{"compound": "ordered Cs0.5Li0.5I", "space_group": "P4/nmm", "system": "uniaxial [001] strain of -3%", "method": "r2SCAN", "strain energy [meV atom⁻¹]": 3.176, "uniaxial stress (+ tensile, − compressive) [GPa]": -0.839}
{"compound": "Sn2RbCsO3", "space_group": "R-3m", "system": "biaxial ε_∥ = -2.4%, (10-10) plane", "method": "r2SCAN", "strain energy [meV atom⁻¹]": 5.481, "average in-plane stress (tensile positive) [GPa]": -1.523}
{"compound": "Sr2Sb2O2S3", "space_group": "C2/m", "system": "+2.4% biaxial strain in the (001) plane", "method": "r2SCAN", "strain energy [meV atom⁻¹]": 8.176, "average in-plane stress (tensile positive) [GPa]": 2.352}
{"compound": "ordered Mg0.2Cd0.8Te", "space_group": "R3m", "system": "uniaxial [1-100] strain of +1.5%", "method": "PBEsol", "strain energy [meV atom⁻¹]": 0.926, "uniaxial stress (+ tensile, − compressive) [GPa]": 0.589}